Computed values

Within HSE06 on r2SCAN+rVV10 geometries, an NbOI2-type monolayer of NbOI2 (at -2% strain along the halogen-bridged axis with the other axis held, uniform polarization reversal at fixed lattice) (remark: not checked against measurements; not at this method's own saddle) is found to have a polarisation switching barrier of 30.35 meV per 8-atom cell.
1L-NbOCl2 in the NbOI2-type phase (ε_biaxial = -1%, homogeneous +P to −P switching, clamped cell) was studied in DFT (r2SCAN) (remark: not checked against measurements), where its polarisation switching barrier equals 11.09 meV per 8-atom cell.